C [Fd-3m], F on C's site, neutral, 1 unpaired electron; PBEsol (remark: its small supercell probably lowers the symmetry; from a small supercell, whose images affect the defect strongly); on-site IFC of F (softest axis) 8.8 eV/Å²; on-site force constant of F along the intermediate principal axis 10.9 eV/Å²; on-site IFC of F (stiffest axis) 27.4 eV/Å²
4H-SiC, F_i defect, 4H phase, in the -1 charge state; HSE06 (remark: from a small supercell, whose images affect the defect strongly); on-site IFC of F (softest axis) 14.9 eV/Å²; on-site force constant of F along the intermediate principal axis 16.9 eV/Å²; on-site IFC of F (stiffest axis) 16.9 eV/Å²
zinc-blende InAs [F-43m], F_As defect, net charge +2, off-centre F in the optimised geometry; PBEsol (remark: the host's gap nearly or wholly closes in this functional; rough, as a distortion around the defect is nearly unstable); on-site IFC of F (softest axis) 1.0 eV/Å²; on-site force constant of F along the intermediate principal axis 2.4 eV/Å²; on-site IFC of F (stiffest axis) 6.1 eV/Å²
diamond-cubic Ge [Fd-3m], F_i defect, q = -1; r2SCAN; F self-force constant (same in all directions) 2.7 eV/Å²
tetragonal rutile SnO2, F_O defect, q = +1; r2SCAN; on-site IFC of F (softest axis) 3.1 eV/Å²; on-site force constant of F along the intermediate principal axis 6.4 eV/Å²; on-site IFC of F (stiffest axis) 11.7 eV/Å²